First-principles data

At the GW (G₀W₀@r2SCAN) level, type-II clathrate Ge shows a computed smallest valence-to-conduction band separation at the same k-point of 1.40 eV, a QP weight at the VBM of 0.77, a Z_CBM of 0.78, a computed band gap with SOC of 1.40 eV and a computed spin-orbit-corrected direct band-gap energy of 1.40 eV. According to r2SCAN+rVV10, ordered SrSn0.5Ge0.5Se2 (space group P2/m, monoclinic) has a computed smallest valence-to-conduction band separation at the same k-point of 1.23 eV and a computed band gap with SOC of 1.20 eV.